With LAK on r2SCAN geometries, we obtain for an O atom (bonded to 1 In, 1 Ga and 2 Zn at 1.83 to 2.35 Å) in amorphous In-Ga-Zn oxide (In:Ga:Zn = 5:1:6) (defect-free, quenched sample 5) (remark: such values missed their lab check; a learned potential made the glass) a quadrupole coupling C_Q of ¹⁷O of -2.87 MHz.
Calculations on an adlayer of COD on Ir(100) (1.86 nm² cell, cod: 1,5-cyclooctadiene) with optB88-vdW//rev-vdW-DF2 (remark: not checked against measurements; at best metastable in rev-vdW-DF2; a forced packing, past saturation) yield a mean adsorption energy per adsorbate (negative if bound) (4.8 per nm²) of 0.63 eV.
With DFT-r2SCAN, we obtain for V on Ni's site in amorphous Ni50Zr50 (mean over sites) (remark: this method missed its lab check; a learned potential made the glass; only 1 site gave a value; sites were chosen for an easy hop of the host's atom) an activation energy of the vacancy hop relative to Ni's own (barrier difference less binding) of -0.06 eV.
Calculations on the gas-phase ion-pair formation e⁻ + Hf(SiCl3)(NMe2)3 → Hf(SiCl3)(NMe2)2⁺ (rearranged) + NMe2⁻ + e⁻ with B2GP-PLYP-D3(BJ)//ωB97X-D3(BJ) (remark: not checked against measurements) yield a thermochemical threshold energy at 0 K of 9.00 eV.
Calculations on the aqueous cleavage of the Si-N bond of Si(NH2)2-NH in the ring Si(NH2)2NH(SiH2NH)3 (a cluster model of silicon nitride) by water (helped by H3PO4) (3 further explicit waters, etchant at 1 mol/L, associative path) with ωB97M-V/C-PCM//B3LYP-D4 (remark: this method missed its lab check) yield a Gibbs energy of the seventh transition state relative to the separated reactants (H transfer, 25 °C) of 7.7 kJ/mol, a Gibbs energy of the seventh intermediate relative to the separated reactants (adduct, 25 °C) of -8.3 kJ/mol, a Gibbs energy of the eighth transition state relative to the separated reactants (Si-N breaks, 25 °C) of 0.5 kJ/mol and a Gibbs energy of the product complex relative to the separated reactants (25 °C) of -68.6 kJ/mol.
Calculations on a Ga atom (bonded to 4 O and 1 H; to 5 O without the defect; 1.56 Å from the defect) at an O vacancy holding one H (charge -1; as H on metal; the missing O was bonded to 2 In and 1 Ga; nearest metals Ga at 1.6 Å, In at 1.6 Å, In at 2.8 Å, Ga at 3.2 Å and Zn at 3.5 Å) in amorphous InGaZnO_x (In/Ga/Zn molar ratio 2/1/2) with HSE06 on r2SCAN geometries (remark: such values missed their lab check; a learned potential made the glass; it may ionize in a larger cell; metals trap two of the electrons, and in HSE06 such forms are almost never as stable as charge +1) yield a quadrupole coupling C_Q of ⁷¹Ga of 15.5 MHz.
Calculations on the band of the bend of OH bonded to two Hf (the 5th highest in wavenumber of 7 such; 2 modes per cell) at the reacting site after the step O-HfCl3* + H2O → O-HfCl2(OH)* + HCl (earlier: HfCl4 binds at O-H and loses Cl as HCl) on amorphous HfO2 with 6.7 OH per nm² (1.2 nm² cell) with DFT-PBEsol (remark: not checked against measurements; one small patch, and a learned potential made the glass; the product may have lower forms; rough, from few k-points) yield an infrared intensity (per cell, summed over both in-plane directions) of 290 km/mol.
Calculations on decohesion at a (10-10) layer of yttrium atoms substituting for gallium in gallium(III) nitride (GaN) (space group P6_3mc) (WZ phase, Y coverage of the plane 1.51 nm⁻² = 1 per 4 primitive surface cells, cell charge q = 0, interlayer distance at the cut 1.84 Å, both surfaces Ga–N terminated) with DFT-r2SCAN (remark: on a k-mesh that may miss the band edges) yield a calculated band gap (rigidly separated, far apart) of 0.70 eV.
With harmonic transition-state theory on rev-vdW-DF2, we obtain for the reaction of adsorbed hfac with adsorbed NH3 to give adsorbed Hhfac and adsorbed NH2 on Rh(100) (Hhfac: hexafluoroacetylacetone (enol), hfac: hexafluoroacetylacetonate) (remark: this method missed its lab check on barriers) a log10 of the backward rate constant in s⁻¹ (300 °C, per site at unit coverages) of 5.8.
With DFT-HSE06, we obtain for a Si dangling bond (backed by three Si) near the interface of HfO2 on Si(001) (0.7 Å into the Si from interface 2, the lower (001) face of Si against HfO2, total charge 0, reaction: among the atoms of Si-H + HCl, a step that breaks Si-H, O-H and Hf-Cl and forms Si-Cl, Hf-Cl, Hf-H and H-H) (remark: one path at one site in one model; a more direct path may be much lower; not checked against measurements) an energy of the transition state relative to the neutral passivated site alone and HCl in the gas of 1.49 eV.
With DFT-r2SCAN, we obtain for a near-interface O vacancy complexed with 2 H atoms at o-Hf0.5Zr0.5O2(100)/a-SiO2 (5.9 Å from interface 1, on the orthorhombic Hf0.5Zr0.5O2 side) (remark: one site in one model; one charge is only metastable; a broken-symmetry spin state; the same calculation in HSE06 missed its lab check) a transition level above valence band of orthorhombic Hf0.5Zr0.5O2 (-1/-2) of 4.49 eV and a transition level above valence band of orthorhombic Hf0.5Zr0.5O2 (-2/-3) of 4.61 eV.
With r2SCAN+rVV10, we obtain for polar orthorhombic (Pca21) HfO2 with Ba on 6.25% of the cation sites and compensating vacancies on 3.12% of the O sites ((111) thin film under 0% biaxial strain, one quasirandom Hf30Ba2O62 supercell) a density of 10.186 g/cm³ and an effective polar phonon frequency of 297 cm-1.